Calculated properties

Calculations on the cesium rubidium indium fluoride Cs2RbInF6 (Fm-3m, No. 225) with DFT-r2SCAN (remark: has imaginary modes) yield a wavenumber of the most imaginary phonon mode of -52 cm⁻¹ and a high-frequency edge of the phonon DOS of 507 cm⁻¹.

Calculations on SrGeO4H2 (I-42d, No. 122) with DFT-r2SCAN (remark: has imaginary modes) yield a wavenumber of the most imaginary phonon mode of -832 cm⁻¹, a high-frequency edge of the phonon DOS of 1422 cm⁻¹ and a highest LO phonon frequency at Γ of 1418 cm⁻¹.

With DFT-r2SCAN, we obtain for SrTe2O6 (P312, No. 149) (remark: has imaginary modes) a wavenumber of the most imaginary phonon mode of -165 cm⁻¹, a high-frequency edge of the phonon DOS of 691 cm⁻¹ and a highest LO phonon frequency at Γ of 691 cm⁻¹.

Calculations on the francium manganese aluminum fluoride FrMnAlF6 (Imma, No. 74) with r2SCAN+U (remark: has imaginary modes) yield a wavenumber of the most imaginary phonon mode of -22 cm⁻¹, a high-frequency edge of the phonon DOS of 687 cm⁻¹ and a highest LO phonon frequency at Γ of 675 cm⁻¹.

Calculations on the magnesium carbide MgC2 (P4_2/mnm, No. 136) with DFT-r2SCAN (remark: has imaginary modes) yield a wavenumber of the most imaginary phonon mode of -118 cm⁻¹ and a high-frequency edge of the phonon DOS of 1979 cm⁻¹.

With DFT-r2SCAN, we obtain for the gold tantalum fluoride AuTaF6 (R-3, No. 148) (remark: has imaginary modes) a wavenumber of the most imaginary phonon mode of -23 cm⁻¹ and a high-frequency edge of the phonon DOS of 681 cm⁻¹.

With DFT-r2SCAN, we obtain for Rb2TeO3 (C2/m) (remark: has imaginary modes) a wavenumber of the most imaginary phonon mode of -57 cm⁻¹, a high-frequency edge of the phonon DOS of 779 cm⁻¹ and a highest LO phonon frequency at Γ of 779 cm⁻¹.

Calculations on the rubidium aluminum vanadium fluoride RbAlVF6 (Imma, No. 74) with r2SCAN+U (remark: has imaginary modes) yield a wavenumber of the most imaginary phonon mode of -31 cm⁻¹, a high-frequency edge of the phonon DOS of 706 cm⁻¹ and a highest LO phonon frequency at Γ of 702 cm⁻¹.